Ca$_{3}$SeC$_{3}$ in P-6m2, No. 187, -2.25% uniaxial strain along [0001]
functional: rev-vdW-DF2
volume: 18.6 Å³/atom

MgPd$_{5}$Se in P4/mmm, No. 123, on the lattice of MgPd5Te
functional: HSE06 hybrid DFT
computed band gap: 0.00 eV

InAl$_{3}$AsSb$_{3}$ in Cm, No. 8, at 2 GPa
functional: PET-OMat-S (machine-learned potential)
remark: without LO-TO splitting
highest zone-center phonon: 352 cm-1

MgZrSiO$_{5}$ in Cc, No. 9
functional: r2SCAN meta-GGA
computed smallest direct gap: 4.971 eV

La$_{3}$YSe$_{6}$ in P3m1, No. 156
functional: HSE06 hybrid DFT
formation energy: -2.15 eV/atom

W3Mo in P4/mmm
functional: PET-OMAD-S (machine-learned potential)
shear modulus (Hill average): 113.0 GPa
Young's modulus (Hill average): 299.6 GPa
elastic constant C11: 436.9 GPa
elastic constant C12: 210.8 GPa
elastic constant C13: 211.3 GPa
elastic constant C33: 439.8 GPa

vacancy-ordered double perovskite Rb$_{2}$PdBr$_{6}$ in Fm-3m, No. 225
functional: SCAN
computed smallest direct gap: 0.775 eV

SrInAlTeSe$_{3}$ in Aem2, No. 39
functional: PET-MAD-S 1.6 (machine-learned potential)
transverse speed of sound in a polycrystal: 1.871 km/s
elastic Debye temperature: 198.0 K